Calculated properties

Q: What does r2SCAN+rVV10 with HSE06 band edges give for the TaSi2 (10-10)/GaAs (110) interface (remark: this method failed a lab check: a barrier's change between two metals on one substrate)?
A: The n-type SBH is 0.775 eV and the p-type SBH is 0.530 eV.
Experiment gives TaSi2 on GaAs a Schottky barrier for electrons of 0.79 eV (n-type, sputtered TaSi2 contact, anneal state unclear).

Task: estimate the r2SCAN+rVV10 result for P63/mmc Er(10-10) on F-43m SiGe(110).
Answer: minimum interfacial distance 2.70 Å and interface dipole potential -1.26 eV

Task: estimate the r2SCAN+rVV10 result for a CaHCl (001)/Ba2CaWO6 (110) stack.
Answer: ideal work of separation (W_sep) 0.288 J/m^2, minimum interfacial distance 3.08 Å and interface dipole potential 0.104 eV

Task: estimate the r2SCAN+rVV10 with HSE06 band edges result for GaP (110) on cubic ZnS (110).
Answer: VBO (film − the substrate) 1.13 eV and CBO (film − the substrate) -0.0648 eV
Measurements on the interface of ZnS with GaP find a valence band offset of 0.83 eV (GaP's edge is the higher).